Computed values

PET-OMat-S (machine-learned potential) predicts that AlGa2PAs2 (I-4m2) has an average volume per atom of 22.7 A^3/atom.

GGA-PBE predicts that GeSi3O8 (Pmmm) has an average volume per atom of 8.5 A^3/atom.